Calculated properties

Ga3 Mg1 Tb1 (I-4m2) was studied in r²SCAN, where its density equals 6.62 g/cm3, its signed distance to the hull of all other phases (positive above) equals 63 meV atom⁻¹ and its density of states at the Fermi level equals 0.47 per eV per atom.